First-principles data

## Ba2SrSc4O9 [R-3m]
PBEsol results
elastic Debye temperature: 499.1 K

## In1 S2 Tl1 [R3m]
PBEsol results
elastic Debye temperature: 222.0 K

## C1 Ga1 Mo2 [P-6m2]
PET-OMAD-S (machine-learned potential) results
elastic Debye temperature: 515.4 K

## As1 Ba4 I1 Se2 [P2/m]
PBEsol results
elastic Debye temperature: 193.0 K

## Cd1 P4 S1 Sc4 [R3m]
PBEsol results
elastic Debye temperature: 199.7 K

## Bi2 Cl1 In1 Se4 [C2/m]
r2SCAN results
remark: doubtful: it relaxed to a cell whose proportions differ from the given one's by over 8%
elastic Debye temperature: 169.6 K

## Ge2 O6 Ti1 [P-31m]
PBEsol results
elastic Debye temperature: 776.3 K

## Ag1 O2 Sr1 [P4/mmm]
LDA results
elastic Debye temperature: 420.9 K

## Ag1 Hg1 Na1 Se1 Si1 Te3 [P1]
PET-OMat-S (machine-learned potential) results
elastic Debye temperature: 113.5 K

## B1 Ga1 Ti1 [P-6m2]
PBEsol results
elastic Debye temperature: 615.4 K

## CdHgZn2Se4 [Cm]
Stillinger-Weber (force field) results
elastic Debye temperature: 231.2 K

## Al1 B3 P3 Sb1 [Cm]
SevenNet-l3i5 (machine-learned potential) results
elastic Debye temperature: 559.5 K

## As4 Be1 Ge2 Zn1 [I-4]
PBEsol results
elastic Debye temperature: 358.4 K

## F1 H2 Rb1 Sr1 [P4/mmm]
WC results
elastic Debye temperature: 280.8 K

## B2 Ba2 Ca1 O6 [R-3m]
PBEsol results
elastic Debye temperature: 304.6 K

## ordered Si0.875Sn0.125 [I-42m]
r2SCAN results
elastic Debye temperature: 531.2 K